Computed values

formula & space group & method & remark & energy of mixing ΔE$_{mix}$ (reference states: Nb$_2$GaC and Nb$_2$GaB, both in space group P63/mmc) [meV per atom] \\
\hline
Nb12Ga6B5C & P-31m & optB88-vdW & doubtful: it includes the strain energy of another functional's geometry & -8.291 \\